{"formula": "Li2CaPH", "sg": "Cmcm", "xc": "DFT (LDA)", "remark": "doubtful: it includes the strain energy of another functional's geometry", "formation energy from the elements [eV atom⁻¹]": -0.81}
{"formula": "Ti5In4Ga", "sg": "P4/mmm", "xc": "rSCAN", "remark": "doubtful: it includes the strain energy of another functional's geometry", "formation energy from the elements [eV atom⁻¹]": -0.31}